ScAgGe (10-10) (space group P-62m), terminated by a half-occupied layer of Ag over ScAgGe
functional: r2SCAN meta-GGA
E_vac − E_F: 4.19 eV

UCr2Al20 (100) (space group Fd-3m), terminated by 2 Al over UAl4
functional: r2SCAN meta-GGA
E_vac − E_F: 4.04 eV

Co2B (211) (space group I4/mcm), terminated by B over Co
functional: r2SCAN meta-GGA
E_vac − E_F: 4.95 eV

La5RuSn2 (010) (space group Pbam), terminated by La over Sn
functional: r2SCAN meta-GGA
E_vac − E_F: 2.85 eV